r2SCAN+rVV10 run on TiF4 on hydroxylated monoclinic HfO2(-111) with 2.3 terminal and 2.3 bridging OH per nm², non-dissociative adsorption, θ = 0.76 nm⁻² (remark: distant slab atoms move, so it may depend on the cell's size) finished: min. d(F–Hf), adsorbate F to surface Hf = 2.13 Å, min. d(Ti–O), adsorbate Ti to surface O = 2.00 Å, shortest H···F hydrogen-bond distance (surface O-H donor) = 1.74 Å, largest Ti-F bond length change upon adsorption = 0.211 Å